Calculated properties

Within r²SCAN, intermetallic La3PtZn3 [Imm2] is found to have a formation enthalpy of -0.6 eV per atom.
Within r²SCAN, ZrIrPdZn [F-43m] is found to have a formation enthalpy of -0.7 eV per atom.
Within r²SCAN, intermetallic Zr3Au4Zn2 [C2/m] is found to have a formation enthalpy of -0.6 eV per atom.
Within r²SCAN+U, strontium manganese tantalum oxide (Sr3Mn2TaO9) [P-3m1] is found to have a formation enthalpy of -2.9 eV per atom.
sodium calcium gadolinium fluoride (NaCaGdF6) [P3] was studied in r²SCAN, where its formation enthalpy equals -4.1 eV per atom.
intermetallic Ta2NbAu [Cmmm] was studied in r²SCAN, where its formation enthalpy equals -0.1 eV per atom.
Within r²SCAN+rVV10, SrCa8Sb6 [R-3] is found to have a formation enthalpy of -1.2 eV per atom.
Within r²SCAN, intermetallic HfCuZn2 [Cmcm] is found to have a formation enthalpy of -0.2 eV per atom.
potassium platinum neptunium oxide (K2PtNpO6) [I4/mmm] was studied in r²SCAN, where its formation enthalpy equals -2.0 eV per atom.
ErYCu2O2S2 [P4mm] was studied in r²SCAN, where its formation enthalpy equals -2.3 eV per atom.
Within r²SCAN, CaPd9In2 [P4/mmm] is found to have a formation enthalpy of -0.5 eV per atom.
intermetallic La2Ga2Sn [P4/mbm] was studied in r²SCAN, where its formation enthalpy equals -0.8 eV per atom.
intermetallic Ba2Au6AlBi [R-3m] was studied in r²SCAN, where its formation enthalpy equals -0.6 eV per atom.
L12 LuPt3 [Pm-3m] was studied in r²SCAN, where its formation enthalpy equals -1.1 eV per atom.
Within r²SCAN+U, Cr(Se2O5)(HSeO3) [Pnma] is found to have a formation enthalpy of -1.2 eV per atom.
cesium calcium ytterbium antimonide (Cs2CaYbSb2) [P-4m2] was studied in r²SCAN+rVV10, where its formation enthalpy equals -1.0 eV per atom.